Sc₄RhSb (scandium rhodium antimonide) in P2₁/m; DFT-r2SCAN; E_f -0.7 eV atom⁻¹
C₂₀H₂₆MnN₄O₁₂S₂ in P-1; r2SCAN+rVV10; E_f -0.5 eV atom⁻¹
LuPSe4 in P-1; r2SCAN+rVV10; E_f -0.9 eV atom⁻¹
Fe-Sn compound FeSn₄ in P4/mmm; DFT-r2SCAN; E_f 0.1 eV atom⁻¹